Simulation summary

Crystal, Space group, Case, Method, Remark, Result
rhombohedral chromium titanium tantalum carbide Cr2TiTa2C5, "R3m, No. 160", "Ti-site Mn, 1 out of 4", PBEsol, "not the ground state; doubtful: the cells may differ in a second way, such as a distortion that only some of them made, so their differences needn't come from the stated change", substitution energy 2.55 eV
monoclinic Sc6As2SeS3, "C2, No. 5", -, PBEsol, -, bulk modulus 99 GPa
monoclinic Fe-Co-Pt compound Fe5Co7Pt2, "C2/m, No. 12", "neutral Fe on the Co site (next to 6 Co, 7 Fe and 1 Pt), 28 atoms per supercell, pure elements as reference", PBEsol, doubtful: it relaxed to a cell whose proportions differ from the given one's by over 8%, formation energy 0.08 eV
hexagonal Sc-Pd-Ga compound ScPd2Ga (10-10) surface, "P63/mmc, No. 194", slab thickness = 11.1 Å, r2SCAN, -, calculated band gap 0.00 eV
orthorhombic Ru-Co-Ni-Cu compound Ru3Co2NiCu2, "C222, No. 21", "Co-site Au (site 2 of 2), 1 out of 8", PBEsol, -, density of states within about 0.4 eV of the Fermi level 1.312 states/eV per atom; spin polarisation near the Fermi level -15.00 %; net spin moment of the cell 10.29 μB; largest spin moment on one atom 1.129 μB
monoclinic indium gallium arsenide In2GaAs3, "P21, No. 4", "neutral interstitial As, 24-atom host supercell", HISS, -, calculated widest gap near the Fermi level 0.540 eV; calculated gap between filled and empty levels 0.540 eV; net spin moment of the cell 1 μB; largest spin moment on one atom 0.215 μB
NiAs-type AlAs, P63/mmc, "Nb substituting for Al, 1 in 36", r2SCAN, -, lattice constant a 3.758 Å; lattice constant c 5.933 Å; mean distance from the doped site to its 6 nearest neighbours 2.649 Å; change in volume per atom 0.351 %
tetragonal Mn-Pt-Pd compound MnPt4Pd3, "I4/mmm, No. 139", -, PBEsol+DMFT, -, largest lasting moment of a d shell in the paramagnet 3.966 μB; largest instantaneous moment of a d shell 4.074 μB